Ta7WC6Si2 in #8, under uniaxial strain of -0.8% in the [001] direction by MACE-MPA-0 (machine-learned potential) => E_strain 0.601 meV per atom, σ (uniaxial, tension positive) -1.884 GPa
CdHgSe2 in P-4m2, +1% biaxial strain in the (001) plane, other dimensions held by Stillinger-Weber (force field) => E_strain 2.027 meV per atom, average of the two in-plane principal stresses (tension taken as positive) 1.141 GPa
hafnium zirconium chloride HfZrCl8 in #2, biaxial ε_∥ = -2.4%, (100) plane by PBE+D3(BJ) => E_strain 1.985 meV per atom, average of the two in-plane principal stresses (tension taken as positive) -0.441 GPa
SnSiGe2 in #115, biaxial ε_∥ = -1%, (001) plane by LDA => E_strain 1.797 meV per atom, average of the two in-plane principal stresses (tension taken as positive) -1.203 GPa
GaInAsSb in #156, biaxial ε_∥ = +0.75%, (0001) plane by r²SCAN => E_strain 1.164 meV per atom, average of the two in-plane principal stresses (tension taken as positive) 0.858 GPa
LaYCr2O6 in R3, +2% uniaxial strain along [0001], other dimensions held by MACE-MPA-0 (machine-learned potential) => E_strain 2.974 meV per atom, σ (uniaxial, tension positive) 3.880 GPa
alpha-quartz silica, biaxially strained by +1.5% in the (0001) plane, cell otherwise fixed by non-SCC DFTB (tight binding) => E_strain 1.277 meV per atom, average of the two in-plane principal stresses (tension taken as positive) 1.075 GPa
GaSe, sheet, +2% biaxial strain in its plane by PET-OMat-S (machine-learned potential) => E_strain 6.368 meV per atom, average in-plane stress (tensile positive) 1.536 N/m
hafnium zirconium oxide HfZr3O8 in #111, biaxially strained by -3% in the (110) plane, cell otherwise fixed by PBEsol => E_strain 29.72 meV per atom, average of the two in-plane principal stresses (tension taken as positive) -14.95 GPa
NbTi2Si2Ge in #10, biaxial ε_∥ = +1.5%, (001) plane by PET-MAD-S 1.6 (machine-learned potential) => E_strain 4.636 meV per atom, average of the two in-plane principal stresses (tension taken as positive) 3.201 GPa
Li2ScTaS4 in P2/m, -1.5% uniaxial strain along [010] by PET-MAD-S 1.6 (machine-learned potential) => E_strain 1.734 meV per atom, σ (uniaxial, tension positive) -2.161 GPa
sodium silver bromide NaAg4Br5 in #12, biaxially strained by +2.4% in the (001) plane, cell otherwise fixed by PBE => E_strain 5.758 meV per atom, average of the two in-plane principal stresses (tension taken as positive) 1.488 GPa
YInAlN3 in P21, +2.4% shear strain between [100] and [010] by PBE => E_strain 1.724 meV per atom, shearing stress 1.571 GPa
intermetallic Fe2Co in #69, biaxial ε_∥ = -0.75%, (010) plane by PET-OMat-S (machine-learned potential) => E_strain 1.319 meV per atom, average of the two in-plane principal stresses (tension taken as positive) -2.522 GPa
PbSi4Ge5 in #119, biaxial ε_∥ = +1%, (001) plane by PET-OMAD-S (machine-learned potential) => E_strain 1.343 meV per atom, average of the two in-plane principal stresses (tension taken as positive) 0.934 GPa
Au3Ag4In5 in Cm, -2.25% biaxial strain in the (010) plane by SevenNet-0 (machine-learned potential) => E_strain 4.902 meV per atom, average of the two in-plane principal stresses (tension taken as positive) -1.664 GPa
magnesium copper vanadium oxide MgCu2VO4 in #187, biaxial ε_∥ = -0.5%, (0001) plane by PBE => E_strain 0.544 meV per atom
tin disulfide, free-standing 2D crystal, +1.6% uniaxial strain along the shortest lattice vector by PET-OMat-S (machine-learned potential) => E_strain 1.872 meV per atom, uniaxial stress (tension positive) 0.945 N/m
ZrTi7Si8 in Pmmm, +2% uniaxial strain along [100] by PBEsol (remark: doubtful) => E_strain 2.266 meV per atom
LiAgTaNbO6 in #146, under uniaxial strain of +1% in the [1-100] direction by PET-MAD-S 1.6 (machine-learned potential) => E_strain 0.526 meV per atom, σ (uniaxial, tension positive) 1.516 GPa
TaSi5C6 in #156, biaxial ε_∥ = +3%, (0001) plane by PBE (remark: doubtful) => E_strain 29.19 meV per atom
titanium nitride in #194, under uniaxial strain of -2% in the [11-20] direction by GFN1-xTB (tight binding) => E_strain 4.264 meV per atom, σ (uniaxial, tension positive) -7.311 GPa
BaPI in #9, biaxially strained by +2.4% in the (010) plane, cell otherwise fixed by PET-OMat-S (machine-learned potential) => E_strain 8.011 meV per atom, average of the two in-plane principal stresses (tension taken as positive) 1.320 GPa
intermetallic NbVZn6 in #123, biaxial ε_∥ = +3%, (001) plane by SevenNet-0 (machine-learned potential) => E_strain 8.525 meV per atom, average of the two in-plane principal stresses (tension taken as positive) 2.830 GPa
hafnium cobalt platinum silicide Hf2CoPtSi4 in #6, biaxial ε_∥ = +4.5%, (001) plane by MACE-MPA-0 (machine-learned potential) (remark: doubtful: it relaxed to a cell whose proportions differ from the given one's by over 8%) => E_strain 28.88 meV per atom, average of the two in-plane principal stresses (tension taken as positive) 5.726 GPa
In6PAs5 in Cm, -3% biaxial strain in the (100) plane by MACE-MPA-0 (machine-learned potential) => E_strain 9.878 meV per atom, average of the two in-plane principal stresses (tension taken as positive) -1.847 GPa
InSbSeTe2 in #160, under uniaxial strain of -0.75% in the [1-100] direction by PET-OMat-S+D3(BJ) (machine-learned potential) => E_strain 0.235 meV per atom, σ (uniaxial, tension positive) -0.341 GPa
Mg2ZnO3 in I4/mmm, +1.6% biaxial strain in the (001) plane by SevenNet-0 (machine-learned potential) => E_strain 3.827 meV per atom, average of the two in-plane principal stresses (tension taken as positive) 3.804 GPa
Cd5S2Se2Te in #119, uniaxial ε_[001] = -4.5%, ε_⊥ = 0 by PET-OMat-S (machine-learned potential) => E_strain 10.80 meV per atom, σ (uniaxial, tension positive) -2.626 GPa
cubic manganese(III) oxide, uniaxial ε_[001] = +1.5%, ε_⊥ = 0 by MACE-MPA-0 (machine-learned potential) => E_strain 1.387 meV per atom, σ (uniaxial, tension positive) 2.686 GPa
titanium dioxide-II, biaxial ε_∥ = +2.4%, (010) plane by PBEsol => E_strain 12.79 meV per atom, average of the two in-plane principal stresses (tension taken as positive) 8.626 GPa
CaBi2Pb in P4/mmm, +1% uniaxial strain along [100] by SevenNet-l3i5 (machine-learned potential) => E_strain 0.067 meV per atom, σ (uniaxial, tension positive) 0.070 GPa